Calculated properties

r2SCAN+rVV10 gives the band of the antisymmetric N-C stretch of CH3 bonded to N (mixed with the rock of CH3 bonded to N; the lower in wavenumber of 2 such; one mode per cell) at the reacting site before the step NMe2* + H* → HNMe2 (earlier: HNMe2 dissociates at a bond to H) on adsorbate-free Rh(111) (1.0 nm² cell) (remark: not checked against measurements) an infrared intensity (per cell, field normal to the surface) of 0.0 km/mol.

r2SCAN meta-GGA predicts that an O atom (bonded to 3 Ga; 2.49 Å from the defect) at an O vacancy with one H 2.3 Å away (charge -1; as H on metal; the missing O was bonded to 3 Ga; the metals nearest to the vacant site are Ga at 1.0 Å, Ga at 1.7 Å, Ga at 3.0 Å, Ga at 3.5 Å and Ga at 3.6 Å) in amorphous Ga$_{2}$O$_{3}$ (a-Ga$_{2}$O$_{3}$) (remark: not checked against measurements; a learned potential made the glass; metals trap two of the electrons; includes a lasting rearrangement of the glass; without the cell's charged background, about 0.2 eV higher per unit of positive charge; with the core hole its sign may differ) has an initial-state O 1s binding-energy shift (relative to its element's mean in the defect-free film) of 0.23 eV and an initial-state O 1s binding-energy shift (relative to the same atom without the defect) of -0.37 eV.

RPBE predicts that Si$_{2}$Ta in P6$_{2}$22 (C40 structure, in shear on (0001) along [-12-10], other stresses relaxed) has a true shear stress (at 1.4% shear strain) of 1.86 GPa, a true shear stress (at 3.5% shear strain) of 4.62 GPa, a true shear stress (at 7% shear strain) of 9.05 GPa, a true shear stress (at 10.5% shear strain) of 13.1 GPa, a true shear stress (at 14% shear strain) of 16.4 GPa and a true shear stress (at 17.5% shear strain) of 18.7 GPa.

r2SCAN+rVV10 gives the reaction C-C + HBr → C-Br + H-C of one molecule with one C-C bond in hydrogen-containing amorphous carbon (36 at.% H, cell formula C$_{96}$H$_{54}$) (at one 1.58 Å bond picked for a low transition state, with the attacked C bonded to 4 C, and the leaving C to 1 H and 2 C at angles of 110° and 125° to the bond) (remark: not checked against measurements; the glass is a bond-switching model; the molecule is no longer intact at the start) an energy of the molecule beside the bond before it reacts (relative to the free gas and the empty glass) of -1.55 eV.

rev-vdW-DF2 predicts that CCCHCO adsorbed on Ir(100) has a shortest bond from adsorbate C to surface Ir of 2.00 Å, a longest C-C bond length within the adsorbate of 1.51 Å, a C-H bond length within the adsorbate of 1.10 Å and a C-O bond length within the adsorbate of 1.21 Å.

G0W0@r2SCAN + r2SCAN relaxation energies predicts that silver at the aluminum position in Al$_{7}$BN$_{8}$ in Cm (an ordered alloy, on the 4b site with 4 N neighbours at a mean 1.90 Å) (remark: less sure for a partly filled d or f shell; an unsure finite-size correction; may be too deep; the host's gap may be too narrow; not converged with the cell's size; not checked against measurements) has a transition level above valence band (+3/+2) of 0.51 eV.

DD-PBE0 on HSE06 geometries gives niobium at the zirconium position next to silicon at the zirconium position in monoclinic O$_{2}$Zr in P2$_{1}$/c (charge 0, spin 1/2, about C1 symmetry, nucleus: Nb with 7 O at 2.00 to 2.51 Å, part of the defect and with the most spin) (remark: transition-metal guests' couplings missed their lab check; the orbital term is left out, and may be large) an axial ⁹³Nb hyperfine coupling b (A∥ = a + 2b) of 95.3 MHz.

RPBE//rev-vdW-DF2 predicts that the reaction AlH(CH3)2* → AlH(CH3)* + CH3* on Al/Sc-terminated Al3Sc(111) precovered with 8.6 Br per nm² (1.16 nm² cell) (remark: this method puts whole depositions too far uphill; an adsorbed state may be short-lived) has a reaction energy (each species adsorbed separately) of 1.07 eV.

r2SCAN+rVV10 with HSE06 band edges predicts that Y on Sb's site in stibnite Sb2S3 in Pnma (on the 4c site with 5 S neighbours at a mean 2.70 Å, in the growth that favours it most, with chemical potentials relative to the elements of -5.95 eV for Y and -0.67 eV for Sb) (remark: a lower state may be missing; not checked against measurements) has a formation energy with Fermi level at valence band top (charge +2) of -0.42 eV, a formation energy with Fermi level at valence band top (charge 0) of 0.32 eV, a formation energy with Fermi level at valence band top (charge -2) of 3.20 eV and a formation energy with Fermi level in mid gap of 0.32 eV.

HISS gives oxygen at the nitrogen position next to a nitrogen vacancy in beta-N$_{4}$Si$_{3}$ in P6$_{3}$/m (on the N site with 3 Si neighbours at a mean 1.73 Å and the N site with 3 Si neighbours at a mean 1.74 Å, net spin 0 μB at charge -2 and 1 μB at charge -3) (remark: such values missed their lab check) an emission width at 0 K (hole capture at charge -3) of 0.60 eV.

r2SCAN-D4/SMD//B3LYP-D4 predicts that the wet-etch step in which aqueous OH⁻ and N(CH$_{3}$)$_{4}$⁺ together break the Si-N bond of the SiCN model Si(CH$_{3}$)$_{3}$-NHSiH$_{3}$ (3 further explicit waters, etchant at 1 mol/L, its parts already together, associative path) (remark: this method missed its lab check; the change with temperature is unreliable; ωB97M-V's Si-N barriers are far below those from measured etch rates) has a log10 of the Eyring rate per bond in s⁻¹ (80 °C, 1 mol/L of preassociated etchant) of -1.4.

r2SCAN on r2SCAN+rVV10 geometries gives the reaction La-O + CH3OH → La-OCH3 + H-O of one molecule with one La-O bond in non-crystalline LaAlO$_{3}$ (at one 2.33 Å bond picked as typical, with the attacked La bonded to 7 O, and the leaving O to 1 Al and 2 La at angles of 98° and 131° to the bond) (remark: barely checked against measurements; a learned potential made the glass; other bonds change too; probably about 0.2 eV too low, to judge by coupled cluster on molecules; the search is unsure in glasses with a metal; the attacked bond doesn't fully break; includes a lasting rearrangement of the glass; a higher saddle may lie on the way) a transition-state energy (relative to the free gas and the empty glass) of 2.31 eV.

RPBE//r2SCAN+rVV10 predicts that the reaction 1/2 I2(g) → I(surface) on I/Ru(0001) with 1.3 I atoms nm⁻² adsorbed on the originally clean surface (0.76 nm² cell) (remark: r2SCAN+rVV10 missed its lab check) has a mean reaction energy (from zero up to this coverage) of -1.87 eV.

LAK on r2SCAN geometries predicts that W-substituted rutile GeO$_{2}$ (P42/mnm) ([W] = 7.5×10²⁰ cm⁻³, 2.08% of Ge sites) (periodic array of neutral dopants, at the undoped r2SCAN lattice, site symmetry mmm, no spin-orbit coupling) (remark: not checked against measurements; another form is close in energy, and other methods may prefer it) has a theoretical mean energy of the second-lowest majority-spin W d level in the gap (above the valence band edge) of 2.81 eV, a theoretical bottom of the second-lowest majority-spin W d level in the gap (above the valence band edge) of 2.81 eV, a theoretical top of the second-lowest majority-spin W d level in the gap (above the valence band edge) of 2.82 eV, a filling of the second-lowest majority-spin W d level in the gap of 98 % and a share on W of the second-lowest majority-spin W d level in the gap of 70 %.

rev-vdW-DF2 gives the elementary step cyclo[C(CHCH$_{3}$)CHCHCHCH]_ads → cyclo[C(CHCH$_{2}$)CHCHCHCH]_ads + H_ads at the Al-terminated Ni$_{2}$Al$_{3}$(10-11) surface a C-H distance in the transition state (breaking bond) of 1.85 Å, a magnitude of the transition state's imaginary frequency (rigid slab) of 437 cm-1, a net Bader charge on the adsorbate in the transition state of -1.56 e and a zero-point correction to the forward barrier of -0.15 eV.

HSE06+rVV10 on r2SCAN+rVV10 geometries predicts that Au adatom on a free-standing 1H-MoSe$_{2}$ monolayer with two neighbouring V_Se2 column vacancies, top and bottom Se missing in each (remark: the same calculation in r2SCAN+rVV10 missed its lab check) has an energy relative to the free atom (at the transition state for passing through) of -2.56 eV and an energy relative to an adatom on the pristine sheet (at the transition state for passing through) of -1.68 eV.

r2SCAN-D4//ωB97X-D3(BJ) gives gaseous MoCl5(NHtBu) (name: (tert-butylamido)pentachloromolybdenum) (remark: not checked against measurements; the neutral has a lower form; this method's vertical and adiabatic electronic energies are in an impossible order, so at least one is poor) an adiabatic electron affinity (the anion is in loosely held pieces) of 4.51 eV.

r2SCAN meta-GGA predicts that an In atom (bonded to 6 O; 2.75 Å from the defect) at an O vacancy (charge +2; the missing O was bonded to 4 In; nearest metals In at 1.8 Å, In at 2.3 Å, In at 2.5 Å, In at 2.8 Å and Ga at 3.5 Å) in amorphous InGaO_x (In/Ga = 2/1) (remark: not checked against measurements; a learned potential made the glass; includes a lasting rearrangement of the glass; without the cell's charged background, about 0.2 eV higher per unit of positive charge; with the core hole its sign may differ) has an initial-state In 1s binding-energy shift (relative to its element's mean in the defect-free film) of 0.09 eV and an initial-state In 1s binding-energy shift (relative to the same atom without the defect) of 0.16 eV.

HSE06 hybrid DFT predicts that a vacancy of Si next to interstitial H in 4H-SiC in P63mc (in its lowest form at each charge) (remark: the spin is unsure; its two charges lie on unlike sites or axes; not checked against measurements) has a transition level above valence band (-1/-2) of 2.30 eV, a pressure coefficient of the transition level's height above the valence band (-1/-2) of 6 meV/GPa and a pressure coefficient of the transition level's depth below the conduction band (-1/-2) of -4 meV/GPa.

r2SCAN meta-GGA gives F_i in a-In-Ga-Zn-O (In:Ga:Zn = 4:2:3) (charge -1, as a fluoride ion, with F bonded to Zn at 2.05 Å, In at 2.19 Å, In at 2.31 Å) (remark: a learned potential made the glass) a highest harmonic wavenumber of the defect's atoms, with the host held of 383 cm-1 and a Bader charge of that F of -0.80 e.

LAK on r2SCAN geometries gives an H atom (of a hydroxyl; nearest O at 0.973 and 2.01 Å; its O has Ga at 1.87 Å (which has 4 O), In at 2.24 Å (6 O), Zn at 2.49 Å (4 O)) at interstitial H (charge +1; as a hydroxyl; nearest metals Ga at 2.3 Å, Ga at 2.6 Å, In at 2.7 Å, Zn at 3.0 Å and Ga at 3.2 Å) in amorphous 1:4:1 indium-gallium-zinc oxide (remark: such values missed their lab check, which had only other elements; a learned potential made the glass) a quadrupole coupling C_Q of ²H of 0.270 MHz and a field-gradient asymmetry η of 0.08.

CCSD(T)//ωB97X-D3(BJ) predicts that the gas-phase protolysis Hf(CH3O)3(OH) + H2O → Hf(CH3O)2(OH)2 + CH3OH (remark: the same calculation in ωB97M-V missed its lab check on activation energies; the saddle lies below the separated products; its basis overbinds saddles with such heavy atoms, so the barrier is probably too low) has an activation enthalpy at 298 K (from separated reactants, singlet path) of -13.5 kJ/mol.

B2GP-PLYP-D3(BJ)//ωB97X-D3(BJ) gives the gas-phase ion-pair formation e⁻ + ZrCl3(hmds) → ZrCl2(hmds)⁺ (rearranged) + Cl⁻ + e⁻ (hmds: bis(trimethylsilyl)amido) (remark: not checked against measurements) a thermochemical threshold energy at 0 K of 7.08 eV.

HSE06-D3(BJ)//r2SCAN+rVV10 predicts that the reaction O-SiH2(SiH3)* + O3 → O-SiH(SiH3)(OOOH)* (oxidant's insertion; following O-H* + Si3H8 → O-SiH2(SiH3)* + SiH4; the grafted Si is bonded to one O of the surface) on α-cristobalite SiO$_{2}$(101) with 4.9 Q3 silanols (single Si-OH) per nm² (1.63 nm² cell) (remark: not checked against measurements; one determinant describes ozone poorly) has an activation barrier (from the adsorbed state) of 0.33 eV, a transition-state energy (relative to the separated reactants) of 0.06 eV, a reverse barrier of 3.74 eV and an overall barrier (largest rise from any state to a later one) of 0.33 eV.

r2SCAN+rVV10 gives the reaction Zn(C2H5)2(g) + H* → ZnC2H5* + C2H6(g) (exchange with a surface group; the molecule's C atom bonds to the surface group's H atom, and the rest of the molecule stays on the surface) at a surface N atom on AlN (000-1) surface, H-covered (H on three top atoms in four, 1.00 nm² cell) (remark: not checked against measurements) an adsorption energy before reaction (negative if bound) of -1.23 eV, a reaction energy (from the separated reactants to the separated products) of -1.02 eV, a reaction energy (from the separated reactants to the adsorbed products, before desorption) of -1.29 eV and a desorption energy of the gaseous product of 0.27 eV.

RPBE//rev-vdW-DF2 gives an adlayer of Me-amd on Al/Cu-terminated η2-CuAl(001) (axes b < c < a) (1.48 nm² cell, Me-amd: N,N'-dimethylacetamidinate) (remark: not checked against measurements; the surface itself rearranges; at best metastable in rev-vdW-DF2; a forced packing, past saturation; may be far too high, as forms that rebuild the surface were set aside) a mean formation energy per adsorbate (4.7 per nm², against CH4(g), NH3(g) and H2(g)) of 6.46 eV.

r2SCAN meta-GGA gives ZnO:Mo (P63mc, [Mo] = 2.6×10²¹ cm⁻³, 6.25% of Zn sites) (periodic array of neutral dopants, at the undoped r2SCAN lattice, site symmetry m) (remark: not checked against measurements; another form is close in energy, and other methods may prefer it) a change from spin-orbit coupling in the Fermi level's depth in the band (undoped host with as many electrons in rigid bands) of 0.000 eV.

r2SCAN+rVV10 with HSE06 band edges predicts that nitrogen in an interstitial position in cristobalite-like GeSe$_{2}$ in I-42d (with the pure elements as reservoirs) (remark: a lower state may be missing; not checked against measurements) has a formation energy with Fermi level in mid gap of 2.25 eV and a most stable charge with Fermi level in mid gap of 0.00 e.

rev-vdW-DF2 gives an ordered monolayer of the sulfonic acid C6H6O3S (R-SO3H → RSO3* + ½ H2, R = phenyl) on bare Co(0001) (3.81 molecules per nm², 2 per cell) (remark: not checked against measurements) a reaction energy per molecule (from the uncoated surface and the gas, negative if favourable) of -1.63 eV, a reaction energy per area (from the uncoated surface and the gas, negative if favourable) of -6.2 eV/nm² and a work function of the uncoated surface of 5.23 eV.

rev-vdW-DF2 predicts that the surface reaction CH$_{3}$NC(CH$_{2}$)N* → CH$_{3}$NC(CH)N* + H* over θ-CuAl$_{2}$(101) (Al/Cu termination) (remark: not checked against measurements) has a reaction energy (each species adsorbed separately) of -0.11 eV.

ωB97M-V//ωB97X-D3(BJ) gives an intermediate in the gas-phase ligand-exchange reaction InH$_{2}$Cl + BH$_{3}$ → InH$_{3}$ + BH$_{2}$Cl (singlet, with both the old and the new bonds) (remark: not checked against measurements) an enthalpy at 298 K relative to the separated reactants of -79.7 kJ/mol.

collision-limit rate theory on ωB97M-V//ωB97X-D3(BJ) predicts that the ligand-exchange pathway from Si(OCH3)4 + AlCl3 to SiCl(OCH3)3 + Al(CH3O)Cl2 in the gas phase (remark: not checked against measurements; no saddle was found, and the real rate may be far lower; the pair may be trapped as a complex) has a log10 of an upper bound on the rate constant in cm³ molecule⁻¹ s⁻¹ (100 °C, high-pressure limit) of -12.2, a log10 of an upper bound on the rate constant in cm³ molecule⁻¹ s⁻¹ (200 °C, high-pressure limit) of -11.4, a log10 of an upper bound on the rate constant in cm³ molecule⁻¹ s⁻¹ (300 °C, high-pressure limit) of -10.8 and a log10 of an upper bound on the rate constant in cm³ molecule⁻¹ s⁻¹ (400 °C, high-pressure limit) of -10.5.